Simulation summary

LDA predicts that ZrGe2SiO8 (Imm2) has a density ρ of 5.664 g/cm3, an average nearest-neighbour interatomic distance of 1.842 angstrom, a lattice constant a of 6.179 angstrom, a unit-cell edge length b of 6.353 angstrom and a c-axis lattice parameter of 11.73 angstrom.
PBEsol predicts that RuCoPt2Si8 (P4mm) has a density ρ of 7.286 g/cm3, an average nearest-neighbour interatomic distance of 2.390 angstrom, a lattice constant a of 3.884 angstrom, a c-axis lattice parameter of 11.71 angstrom and a ⟨dNN⟩ (Pt site, 8-fold coordination) of 2.487 angstrom.
PBEsol predicts that Fe2PtPdNi4 (Pmmm) has a density ρ of 11.32 g/cm3, an average nearest-neighbour interatomic distance of 2.492 angstrom, a lattice constant a of 3.678 angstrom, a unit-cell edge length b of 3.689 angstrom, a c-axis lattice parameter of 7.007 angstrom and a ⟨dNN⟩ (Pt site, 12-fold coordination) of 2.620 angstrom.
When NiFe (tetrataenite, P4/mmm) is measured, the density is 8.275 g/cm³ (calculated from cell). PBE gives NiFe (R-3m) a density ρ of 8.344 g/cm3, an average nearest-neighbour interatomic distance of 2.522 angstrom, a lattice constant a of 2.522 angstrom, a c-axis lattice parameter of 12.41 angstrom and a min. NN distance for Ni of 2.522 angstrom.